Simulation summary

Crystal, Case, Functional, Remark, "log10 of the first-order rate constant for reaction of the adsorbed species, in s⁻¹, at 250 °C"
amorphous HfO2 with 6.7 OH per nm², "reaction O-H* + HfI4 → O-HfI3* + HI at a full inhibitor layer of (dimethylamino)trimethylsilane (bound by SiMe3(NMe2) + H* → SiC3H9* + C2H7N; 2.5 per nm²), less one molecule per cell,, 1.19 nm² cell, gas at 10 Pa", transition-state theory on ωB97M-V//r2SCAN+rVV10, "not checked against measurements; a higher saddle may lie on the way; a lower path may exist; from a constrained structure, not a true saddle; one patch of a glass that a learned potential made; the rate leaves out the wait in a deeper state, so may be far too fast; the top may be a constrained point on the way into the layer; with estimated vibrations", 0.0
Cu(111) (clean surface), "reaction [C4H9S]* + Ru(EtCp)(dmpd) → dmpd* + [C4H9S]Ru(EtCp) (Ru(EtCp)(dmpd) = (2,4-dimethylpentadienyl)(ethylcyclopentadienyl)ruthenium) at a full inhibitor layer of butanethiol (bound by BuSH → C4H9S* + ½ H2; 6.1 per nm²), less one molecule per cell,, in-plane cell area 1.48 nm², pressure of the gas 10 Pa", transition-state theory on optB88-vdW//r2SCAN+rVV10, "not checked against measurements; an inhibitor lifts off the surface, over an unknown barrier; from a constrained structure, not a true saddle; its electronic state is in doubt; with estimated vibrations", -31.1
amorphous SiO2 with 4.1 OH per nm², "reaction O-[C10H23Si]* + HfCl4 → O-HfCl3* + [C10H23Si]Cl at a full inhibitor layer of (dimethylamino)dimethyl(octyl)silane (bound by SiMe2(nOct)(NMe2) + H* → SiC10H23* + C2H7N; 2.8 per nm²), less one molecule per cell,, 1.45 nm² cell, gas at 10 Pa", transition-state theory on HSE06-D3(BJ)//r2SCAN+rVV10, not checked against measurements; an unconfirmed saddle; one patch of a glass that a learned potential made; the reference layer relaxed to a lower form; the slab has a lower form; with estimated vibrations, -9.0